1. Cs2CuAlBr6 [No. 123]: PET-OMAD-S (machine-learned potential) lowest optical phonon frequency at Γ (imaginary shown as negative) -101.8 1/cm
2. YGa3 [No. 221]: PET-OMat-S (machine-learned potential) lowest optical phonon frequency at Γ (imaginary shown as negative) 77.73 1/cm
3. CrRh3 [No. 221]: r²SCAN (remark: doubtful) lowest optical phonon frequency at Γ (imaginary shown as negative) 170.3 1/cm
4. cesium tin(IV) iodide double perovskite, under uniaxial strain of +1% in the [001] direction: PET-OMAD-S (machine-learned potential) lowest optical phonon frequency at Γ (imaginary shown as negative) 12.32 1/cm
5. PtO2, sheet, -0.8% biaxial strain in its plane: MACE-MPA-0+D3(BJ) (machine-learned potential) lowest optical phonon frequency at Γ (imaginary shown as negative) 484.3 1/cm
6. coloradoite (mercury telluride), under uniaxial strain of -0.8% in the [110] direction: PBE lowest optical phonon frequency at Γ (imaginary shown as negative) 96.93 1/cm
7. B3NPAs [No. 156]: SevenNet-l3i5 (machine-learned potential) lowest optical phonon frequency at Γ (imaginary shown as negative) -377.9 1/cm
8. LiGa2 [No. 225], with the lattice vectors of AuGa2: PET-OMAD-S (machine-learned potential) lowest optical phonon frequency at Γ (imaginary shown as negative) 78.23 1/cm
9. ZrTi2W3N6 [No. 156]: PET-OMAD-S (machine-learned potential) lowest optical phonon frequency at Γ (imaginary shown as negative) 74.54 1/cm
10. ordered AlP0.75As0.25 [No. 38], (001)-plane biaxial strain: -3.6%, cell clamped out of plane: GFN1-xTB (tight binding) lowest optical phonon frequency at Γ (imaginary shown as negative) 50.74 1/cm
11. cubic LaAlO3 [Pm-3m], +2.4% biaxial strain in the (001) plane, other dimensions held: PBE lowest optical phonon frequency at Γ (imaginary shown as negative) 110.6 1/cm
12. Zr2TiSiO8 [No. 65]: MACE-MPA-0 (machine-learned potential) lowest optical phonon frequency at Γ (imaginary shown as negative) -111.2 1/cm
13. PdB3P3 [No. 38]: PET-OMAD-S (machine-learned potential) lowest optical phonon frequency at Γ (imaginary shown as negative) -38.74 1/cm
14. ordered Mo0.25W0.75S2 [No. 160], (0001)-plane biaxial strain: -2.25%, cell clamped out of plane: PBE+D3(BJ) lowest optical phonon frequency at Γ (imaginary shown as negative) 138.5 1/cm, ⟨ε_∞⟩ 12.12, n_avg (long-wavelength limit, mean over directions) 3.481
15. FeNi3B4 [No. 8]: SevenNet-0 (machine-learned potential) lowest optical phonon frequency at Γ (imaginary shown as negative) 105.4 1/cm
16. TiNiSi2 [P4/mmm], +1.5% biaxial strain in the (001) plane: PBEsol lowest optical phonon frequency at Γ (imaginary shown as negative) 86.58 1/cm
17. TlBiSe2 (thallium bismuth selenide) [No. 166]: r²SCAN lowest optical phonon frequency at Γ (imaginary shown as negative) 40.42 1/cm
18. NaTl-type LiZn: r²SCAN lowest optical phonon frequency at Γ (imaginary shown as negative) 141.9 1/cm
19. AlMoC [P31m]: PET-MAD-S 1.6 (machine-learned potential) lowest optical phonon frequency at Γ (imaginary shown as negative) 192.9 1/cm
20. half-Heusler lithium zinc phosphide: PBEsol lowest optical phonon frequency at Γ (imaginary shown as negative) 238.7 1/cm, ⟨ε_∞⟩ 9.997, n_avg (long-wavelength limit, mean over directions) 3.162, Δn (n_e − n_o) 0.000
21. 2H-tungsten diselenide [No. 194], (0001)-plane biaxial strain: +3%, cell clamped out of plane: GFN1-xTB (tight binding) lowest optical phonon frequency at Γ (imaginary shown as negative) 18.67 1/cm
22. K2PdC2 [No. 164], +2.4% strain along [0001], no Poisson relaxation: vdW-DF-cx lowest optical phonon frequency at Γ (imaginary shown as negative) 54.04 1/cm
23. GaAl3N4 [P3m1]: PBE lowest optical phonon frequency at Γ (imaginary shown as negative) 131.2 1/cm, ⟨ε_∞⟩ 4.840
24. ordered Al0.75Ga0.25P [No. 215], under uniaxial strain of -0.75% in the [001] direction: PBEsol lowest optical phonon frequency at Γ (imaginary shown as negative) 112.2 1/cm, ⟨ε_∞⟩ 8.884, n_avg (long-wavelength limit, mean over directions) 2.981